Calculated properties

At the ωB97M-V//ωB97X-D3(BJ) level, the gas-phase dissociation GeMe2I⁺ → GeMe2⁺ + I (remark: not checked against measurements) shows a dissociation energy at 0 K of 2.86 eV.

At the ωB97M-V//ωB97X-D3(BJ) level, the gas-phase dissociation HfCl(OMe)3⁻ → Hf(OMe)3 + Cl⁻ (remark: not checked against measurements; the ion is at best metastable; a dipole-bound anion wouldn't show in this basis) shows a dissociation energy at 0 K of 1.58 eV.